Calculations on adsorbed Ru cluster of size n = 4 on Ag(111) (lowest-energy geometry found, no chemical reaction with the support) with PBEsol (remark: the same calculation in r2SCAN+rVV10 missed its lab check; its magnetic state differs between methods) yield an E_b/n relative to isolated adatoms (positive = attractive) of 2.14 eV, a ΔE for detaching one adatom to infinite separation on the surface of 3.32 eV, an E_form per atom (vs. bulk metal) of 2.58 eV, an E_b/n relative to isolated gas-phase atoms (positive = bound) of 5.18 eV and a fragmentation energy into adsorbed clusters of 2 and 2 atoms of 3.59 eV.
Calculations on a cluster of 5 Ru atoms on the bare ZrN(100) surface (lowest-energy geometry found, no chemical reaction with the support) with r2SCAN+rVV10 (remark: this method missed its lab check) yield an E_b/n relative to isolated adatoms (positive = attractive) of 0.71 eV, a ΔE for detaching one adatom to infinite separation on the surface of 1.59 eV, an E_form per atom (vs. bulk metal) of 1.43 eV, an E_b/n relative to isolated gas-phase atoms (positive = bound) of 5.24 eV and a fragmentation energy into adsorbed clusters of 3 and 2 atoms of 1.50 eV.
With r2SCAN+rVV10, we obtain for a supported Ag_2 cluster on SiC(0001) (4H polytype, one terminal H on every top Si site) (lowest-energy geometry found, no chemical reaction with the support) (remark: this method missed its lab check) an E_b/n relative to isolated adatoms (positive = attractive) of 0.83 eV, a ΔE for detaching one adatom to infinite separation on the surface of 1.66 eV, an E_form per atom (vs. bulk metal) of 1.97 eV and an E_b/n relative to isolated gas-phase atoms (positive = bound) of 1.20 eV.
With rev-vdW-DF2, we obtain for 5-atom Rh cluster on α-cristobalite SiO2(101) with 4.9 Cl per 100 Å² (lowest-energy geometry found, no chemical reaction with the support) (remark: the same calculation in r2SCAN+rVV10 missed its lab check; may include a change of the surface itself; rests on an intact structure that is metastable against reacting with the surface; a cluster reacted with the surface in this method; the flat form isn't level) an E_b/n relative to isolated adatoms (positive = attractive) of 1.77 eV, a ΔE for detaching one adatom to infinite separation on the surface of 2.60 eV, an E_form per atom (vs. bulk metal) of 2.69 eV, an E_b/n relative to isolated gas-phase atoms (positive = bound) of 3.43 eV and a fragmentation energy into adsorbed clusters of 3 and 2 atoms of 4.75 eV.
Calculations on a 2-atom Ir cluster on the bare α-Al2O3(0001) surface (lowest-energy geometry found, no chemical reaction with the support) with HSE06+D3(BJ)//r2SCAN+rVV10 (remark: the same calculation in r2SCAN+rVV10 missed its lab check; the flat form isn't level) yield an E_b/n relative to isolated adatoms (positive = attractive) of 1.40 eV, a ΔE for detaching one adatom to infinite separation on the surface of 2.81 eV and an E_b/n relative to isolated gas-phase atoms (positive = bound) of 3.44 eV.
Calculations on a cluster of 5 Pd atoms on the bare TiN(100) surface (lowest-energy geometry found, no chemical reaction with the support) with RPBE (remark: the same calculation in r2SCAN+rVV10 missed its lab check) yield an E_b/n relative to isolated adatoms (positive = attractive) of 0.60 eV, a ΔE for detaching one adatom to infinite separation on the surface of 0.83 eV, an E_b/n relative to isolated gas-phase atoms (positive = bound) of 2.46 eV and a fragmentation energy into adsorbed clusters of 3 and 2 atoms of 1.43 eV.
With r2SCAN+rVV10, we obtain for Cu_3 cluster on uncovered β-Si3N4(0001) (lowest-energy geometry found, no chemical reaction with the support) (remark: this method missed its lab check; the surface is metastable, as it has a lower form) an E_b/n relative to isolated adatoms (positive = attractive) of 0.09 eV, a ΔE for detaching one adatom to infinite separation on the surface of 0.19 eV, an E_form per atom (vs. bulk metal) of 0.37 eV and an E_b/n relative to isolated gas-phase atoms (positive = bound) of 3.77 eV.
Calculations on adsorbed Co cluster of size n = 2 on Pt(111) (lowest-energy geometry found, no chemical reaction with the support) with RPBE (remark: the same calculation in r2SCAN+rVV10 missed its lab check) yield an E_b/n relative to isolated adatoms (positive = attractive) of 0.06 eV, a ΔE for detaching one adatom to infinite separation on the surface of 0.11 eV, an E_form per atom (vs. bulk metal) of 0.88 eV and an E_b/n relative to isolated gas-phase atoms (positive = bound) of 3.47 eV.
Calculations on a 3-atom Al cluster on Si(100)-(2×1), with one H on each dimer atom (lowest form found, including any reaction with the surface) with PBEsol (remark: the same calculation in r2SCAN+rVV10 missed its lab check; it reacts with the surface, and a lower structure may well be missing) yield an E_b/n relative to isolated adatoms (positive = attractive) of 0.81 eV, an E_form per atom (vs. bulk metal) of 1.23 eV and an E_b/n relative to isolated gas-phase atoms (positive = bound) of 2.58 eV.
With rev-vdW-DF2, we obtain for a cluster of 3 Al atoms on the bare GaN(10-10) surface (lowest-energy geometry found, no chemical reaction with the support) (remark: the same calculation in r2SCAN+rVV10 missed its lab check) an E_b/n relative to isolated adatoms (positive = attractive) of 0.38 eV, a ΔE for detaching one adatom to infinite separation on the surface of 0.54 eV, an E_form per atom (vs. bulk metal) of 0.07 eV and an E_b/n relative to isolated gas-phase atoms (positive = bound) of 3.28 eV.
Calculations on adsorbed W cluster of size n = 4 on Ru(0001) (lowest-energy geometry found, no chemical reaction with the support) with RPBE (remark: the same calculation in r2SCAN+rVV10 missed its lab check) yield an E_b/n relative to isolated adatoms (positive = attractive) of -0.02 eV, a ΔE for detaching one adatom to infinite separation on the surface of 0.01 eV, an E_form per atom (vs. bulk metal) of 1.36 eV, an E_b/n relative to isolated gas-phase atoms (positive = bound) of 6.29 eV and a fragmentation energy into adsorbed clusters of 2 and 2 atoms of 0.41 eV.
With r2SCAN+rVV10, we obtain for adsorbed Ag cluster of size n = 6 on Al(111) (lowest-energy geometry found, no chemical reaction with the support) (remark: this method missed its lab check; a larger cell may hold a lower, longer shape) an E_b/n relative to isolated adatoms (positive = attractive) of 0.40 eV, a ΔE for detaching one adatom to infinite separation on the surface of 0.62 eV, an E_form per atom (vs. bulk metal) of 0.37 eV, an E_b/n relative to isolated gas-phase atoms (positive = bound) of 2.80 eV, a fragmentation energy into adsorbed clusters of 4 and 2 atoms of 0.86 eV and a fragmentation energy into adsorbed clusters of 3 and 3 atoms of 0.79 eV.
Calculations on a 2-atom Ag cluster on bare cubic TaN(100), distorted (lowest form found, unreacted with the surface) with r2SCAN+rVV10 (remark: this method missed its lab check; the slab's magnetism may be an artefact; a cluster changed between flat and heaped in this method; a soft, vacancy-free slab, unlike the real crystal) yield an E_b/n relative to isolated adatoms (positive = attractive) of 0.18 eV, a ΔE for detaching one adatom to infinite separation on the surface of 0.35 eV, an E_form per atom (vs. bulk metal) of 0.98 eV and an E_b/n relative to isolated gas-phase atoms (positive = bound) of 2.19 eV.
Calculations on a cluster of 3 Au atoms on a WSe2 monolayer (lowest-energy geometry found, no chemical reaction with the support) with r2SCAN+rVV10 (remark: this method missed its lab check) yield an E_b/n relative to isolated adatoms (positive = attractive) of 1.05 eV, a ΔE for detaching one adatom to infinite separation on the surface of 1.18 eV, an E_form per atom (vs. bulk metal) of 1.82 eV and an E_b/n relative to isolated gas-phase atoms (positive = bound) of 2.00 eV.
With PBEsol, we obtain for adsorbed Al cluster of size n = 6 on Ti(0001) (lowest-energy geometry found, no chemical reaction with the support) (remark: the same calculation in r2SCAN+rVV10 missed its lab check; a larger cell may hold a lower, longer shape; rests on an intact structure that is metastable against reacting with the surface; the program warned about an electronic state; the slab's magnetism may be an artefact) an E_b/n relative to isolated adatoms (positive = attractive) of 0.31 eV, a ΔE for detaching one adatom to infinite separation on the surface of 0.41 eV, an E_form per atom (vs. bulk metal) of -0.42 eV, an E_b/n relative to isolated gas-phase atoms (positive = bound) of 4.23 eV, a fragmentation energy into adsorbed clusters of 4 and 2 atoms of 0.63 eV and a fragmentation energy into adsorbed clusters of 3 and 3 atoms of 0.63 eV.
Calculations on a 3-atom In cluster on a free monolayer of MoS2, with one top S in 16 missing (lowest form found, unreacted with the surface) with rev-vdW-DF2 (remark: the same calculation in r2SCAN+rVV10 missed its lab check; each separated part has a vacancy of its own; a much lower form may have been missed; a cluster changed between flat and heaped in this method; the heaped form may be barely stable, or a saddle; the flat form isn't level) yield an E_b/n relative to isolated adatoms (positive = attractive) of -0.24 eV and a ΔE for detaching one adatom to infinite separation on the surface of -0.32 eV.
With PBEsol, we obtain for a 4-atom Al cluster on single-layer hexagonal BN (lowest-energy geometry found, no chemical reaction with the support) (remark: the same calculation in r2SCAN+rVV10 missed its lab check) an E_b/n relative to isolated adatoms (positive = attractive) of 1.48 eV, a ΔE for detaching one adatom to infinite separation on the surface of 2.28 eV, an E_form per atom (vs. bulk metal) of 1.97 eV, an E_b/n relative to isolated gas-phase atoms (positive = bound) of 1.84 eV and a fragmentation energy into adsorbed clusters of 2 and 2 atoms of 2.85 eV.
With RPBE, we obtain for a cluster of 3 Co atoms on the bare TaC(100) surface (lowest-energy geometry found, no chemical reaction with the support) (remark: the same calculation in r2SCAN+rVV10 missed its lab check; its magnetic state differs between methods) an E_b/n relative to isolated adatoms (positive = attractive) of 0.69 eV, a ΔE for detaching one adatom to infinite separation on the surface of 0.90 eV, an E_form per atom (vs. bulk metal) of 1.01 eV and an E_b/n relative to isolated gas-phase atoms (positive = bound) of 3.34 eV.
With HSE06+D3(BJ)//r2SCAN+rVV10, we obtain for a cluster of 2 Ag atoms on the bare GaAs(110) surface (lowest-energy geometry found, no chemical reaction with the support) (remark: the same calculation in r2SCAN+rVV10 missed its lab check) an E_b/n relative to isolated adatoms (positive = attractive) of 0.51 eV, a ΔE for detaching one adatom to infinite separation on the surface of 1.02 eV and an E_b/n relative to isolated gas-phase atoms (positive = bound) of 2.26 eV.
Calculations on a 4-atom Ag cluster on monolayer WS2 (lowest form found, unreacted with the surface) with HSE06+D3(BJ)//r2SCAN+rVV10 (remark: the same calculation in r2SCAN+rVV10 missed its lab check) yield an E_b/n relative to isolated adatoms (positive = attractive) of 0.87 eV, an E_b/n relative to isolated gas-phase atoms (positive = bound) of 1.58 eV and a fragmentation energy into adsorbed clusters of 2 and 2 atoms of 1.19 eV.
With RPBE, we obtain for a 6-atom Ta cluster on bare β-Mo2N(001) (lowest form found, unreacted with the surface) (remark: the same calculation in r2SCAN+rVV10 missed its lab check; a larger cell may hold a lower, longer shape; rests on an intact structure that is metastable against reacting with the surface) an E_b/n relative to isolated adatoms (positive = attractive) of 0.91 eV, a ΔE for detaching one adatom to infinite separation on the surface of 1.18 eV, an E_form per atom (vs. bulk metal) of 1.17 eV, an E_b/n relative to isolated gas-phase atoms (positive = bound) of 6.31 eV, a fragmentation energy into adsorbed clusters of 4 and 2 atoms of 1.71 eV and a fragmentation energy into adsorbed clusters of 3 and 3 atoms of 2.32 eV.
Calculations on a 3-atom Ag cluster on Mo(110) (lowest form found, unreacted with the surface) with RPBE (remark: the same calculation in r2SCAN+rVV10 missed its lab check) yield an E_b/n relative to isolated adatoms (positive = attractive) of 0.03 eV, a ΔE for detaching one adatom to infinite separation on the surface of 0.04 eV, an E_form per atom (vs. bulk metal) of -0.27 eV and an E_b/n relative to isolated gas-phase atoms (positive = bound) of 2.28 eV.
With r2SCAN+rVV10, we obtain for a cluster of 5 ruthenium atoms on an octahedrally coordinated (1T) PtSe2 monolayer (lowest-energy geometry found, no chemical reaction with the support) (remark: this method missed its lab check; rests on an intact structure that is metastable against reacting with the surface) an E_b/n relative to isolated adatoms (positive = attractive) of 0.94 eV, a ΔE for detaching one adatom to infinite separation on the surface of 1.53 eV, an E_form per atom (vs. bulk metal) of 2.70 eV, an E_b/n relative to isolated gas-phase atoms (positive = bound) of 3.97 eV and a fragmentation energy into adsorbed clusters of 3 and 2 atoms of 3.02 eV.
Calculations on an adsorbed Rh 3-mer on O-modified W(110) (2×1 adlayer, θ = 1/2, threefold-coordinated sites) (energetically lowest form found, including reactive binding to the surface) with PBEsol (remark: the same calculation in r2SCAN+rVV10 missed its lab check; it reacts with the surface, and a lower structure may well be missing) yield an E_b/n relative to isolated adatoms (positive = attractive) of 0.62 eV, an E_form per atom (vs. bulk metal) of 0.14 eV and an E_b/n relative to isolated gas-phase atoms (positive = bound) of 6.54 eV.